Q: What does optB88-vdW//r²SCAN+rVV10 give for the reaction Ru(PhEt)(Et-chd·H)* + H2 → Ru(Et-chd·H)(H2)* + PhEt (with further changes of bonds, with the co-reactant's H-H bond parted) on hydroxylated monoclinic ZrO2(-111), with 4.5 bridging OH per nm², carrying the product of O-H* + Ru(PhEt)(Et-chd) → O-Ru(PhEt)(Et-chd·H)* (lateral cell area: 1.33 nm²) (remark: not checked against measurements; a lower path may exist; an unconfirmed saddle; other bonds change too; the saddle may be that of another motion)?
A: The barrier height measured from the adsorbed state is 1.29 eV and the ΔETS (vs. separated reactants) is 1.07 eV.

Task: estimate the rev-vdW-DF2//r²SCAN+rVV10 result for the reaction Si-H* + Ru(EtCp)2 → Si-Ru(EtCp)* + EtCpH (Ru(EtCp)2 = bis(ethylcyclopentadienyl)ruthenium) at a full inhibitor layer of butanethiol (bound by BuSH + NH2* → C4H9S* + NH3; 3.4 per nm²), less one molecule per cell, on (NH2 + H)/Si(100)-(2×1) (1 NH2 and 1 H per dimer, all NH2 on the same side of the row) (lateral cell area: 1.18 nm²) (remark: not checked against measurements; a spectator ligand has slipped on or left its metal; an unconfirmed saddle; crowded by its periodic images).
Answer: barrier height measured from the adsorbed state 2.32 eV

Task: estimate the optB88-vdW//r²SCAN+rVV10 result for the reaction Ru(EtCp)(NC4H4) → Ru(EtCp)* + NC4H4* (Ru(EtCp)(NC4H4) = (ethylcyclopentadienyl)(pyrrolyl)ruthenium) at a full inhibitor layer of butanethiol (bound by BuSH → C4H9S* + ½ H2; 5.6 per nm²) on clean (100) surface of TiN (lateral cell area: 1.78 nm²) (remark: not checked against measurements; from a constrained structure, not a true saddle; its electronic state is in doubt; the inhibitors move aside, over an unknown barrier; the reference layer relaxed to a lower form).
Answer: barrier height measured from the adsorbed state 6.94 eV

Q: What does rev-vdW-DF2//r²SCAN+rVV10 give for the reaction MoCl5 → MoCl4* + Cl* at a full inhibitor layer of acetic acid (bound by AcOH + OH* → C2H3O2* + H2O; 4.1 per nm²), less one molecule per cell, on amorphous MoO3 with 4.1 OH per nm² (a model of molybdenum's native oxide) (1.46 nm² cell) (remark: not checked against measurements; from a constrained structure, not a true saddle; may be too low, as electrons probably enter the slab's coarsely sampled conduction band; one patch of a glass that a learned potential made; the reference layer relaxed to a lower form)?
A: The barrier height measured from the adsorbed state is 0.34 eV.